Mn₆CoNiP₈ (Cm) was studied in PBEsol, where its average nearest-neighbor distance around Ni (CN = 6) equals 2.303 Å and its average nearest-neighbor distance around Co (CN = 6) equals 2.277 Å. NbCoAl (Pnma) was studied in MACE-MPA-0 (machine-learned potential), where its average volume per atom equals 14.4 Å³/atom. Within SevenNet-l3i5 (machine-learned potential), Co₁₀NiPtAl₄ (Imm2) is found to have a K_0 of 191 GPa. A film, in (100) orientation, of BaPdGe₃ (about 9 Å thick) was studied in PBEsol (remark: doubtful), where its density of states within about 0.2 eV of the Fermi energy equals 0.406 states/eV per atom.